First-principles data

When ScAgSSe [R-3m] is calculated with HSE06, the cell volume per atom is 21.1 A^3/atom.
We ran RPA@r2SCAN on Ca2PoTe [#123] and found that its enthalpy of mixing ΔH_mix from the Fm-3m end members CaPo and CaTe is 3.293 meV per atom.
We ran PET-OMat-S+D3(BJ) (machine-learned potential) on SrBaSeTe [#160] and found that its lowest Γ-point phonon frequency excluding acoustic modes (imaginary reported as negative) is 80.49 cm^-1.
We ran PET-MAD-S 1.6 (machine-learned potential) on Zr2AgSi [#123] and found that its elastic constant C44 is 58.86 GPa, its Poisson's ratio (Hill) is 0.402, its longitudinal acoustic velocity (polycrystalline average) is 4.547 km/s, its transverse elastic wave velocity in the polycrystal is 1.845 km/s and its Debye temperature from elastic constants is 235.2 K.
We ran Stillinger-Weber (force field) on Cd4HgZnSe6 [#156] and found that its cell volume per atom is 26.8 A^3/atom.
When TlPbGaCl6 [#143] is calculated with PET-MAD-S 1.6 (machine-learned potential), the lowest Γ-point phonon frequency excluding acoustic modes (imaginary reported as negative) is 20.30 cm^-1.
In experiments on CuInS2 (chalcopyrite, I-42d), the thermal conductivity is 0.037 W/(cm K). We ran r2SCAN on CuAu-type CuInS2 and found that its lowest Γ-point phonon frequency excluding acoustic modes (imaginary reported as negative) is 66.33 cm^-1, its average lattice thermal conductivity at room temperature is 9.947 W/m-K, its lattice thermal conductivity perpendicular to the c axis at room temperature is 10.59 W/m-K, its c-axis κ_lat at room temperature is 8.666 W/m-K and its isotopically pure lattice thermal conductivity κ_pure at room temperature, averaged over x, y and z is 10.01 W/m-K.
We ran PET-MAD-S 1.6 (machine-learned potential) on AgAl2S3I [#8] and found that its E_f is -1.00 eV/atom.
We ran PBEsol on Sr2MoWO8 [#82] and found that its B_0 is 72 GPa.
We ran r2SCAN0+SOC on PbHg3S4 [I-42m] and found that its calculated bandgap is 2.38 eV.
When PbNb2O6 [C2/m] is calculated with WC, the conduction-band effective mass is 0.97 m_e.
When BaSrLaRuO6 [#146] (+1.5% axial strain in the [11-20] direction) is calculated with HSE06 (remark: not the ground state), the lattice parameter c is 14.29 Å, the density is 6.138 g/cc, the average nearest-neighbor distance is 2.123 Å, the minimum first-shell distance around Ru is 1.949 Å, the longest Ru–neighbour distance in the first coordination sphere is 1.956 Å and the mean ε_trans is -0.530 %.
When Ba2SrMoO6 [#225] is calculated with HSE06, the cell volume per atom is 15.8 A^3/atom.
When CaLa2YRu [#123] (in the SrLa2YRu lattice) is calculated with PBEsol, the ρ_0λ along c is 17.61 10⁻¹⁶ Ω m².
When CrB-type NbB is calculated with PBEsol (remark: without LO-TO splitting), the ω_max(Γ) is 617 cm^-1.
When B4PAs2Sb [Pmm2] (-0.5% biaxial strain in the (100) plane) is calculated with HSE06, the calculated bandgap is 1.19 eV.
We ran PBEsol on W3Ge5As [C2] and found that its Debye temperature from elastic constants is 356.9 K.
When Ba2MgCdZn2Se6 [C2/m] is calculated with PET-OMat-S (machine-learned potential), the lowest Γ-point phonon frequency excluding acoustic modes (imaginary reported as negative) is 28.91 cm^-1.
We ran SevenNet-0 (machine-learned potential) on TiNb2RuN4 [#164] and found that its cell volume per atom is 10.6 A^3/atom.
When MgCd2ZnSe4 [Amm2] is calculated with SG4, the hole effective mass m_h* harmonically averaged over directions is 0.242 m_e.
We ran PBEsol on 3R-CuInO2 (+0.75% axial strain in the [11-20] direction) and found that its calculated bandgap is 0.37 eV.
When YRu2GeP [I4mm] is calculated with LAK (remark: doubtful: it includes the strain energy of another functional's geometry), the E_f is -0.93 eV/atom.
We ran optB86b-vdW+U on CaAuGe [#187] (in the BaAuGe lattice) and found that its average DOS within approximately ±0.2 eV of the Fermi level is 0.501 states/eV per atom and its mean carrier speed at the Fermi energy is 6.021 10⁵ m/s.
We ran HISS on LiInS [#63] and found that its cell volume per atom is 22.2 A^3/atom.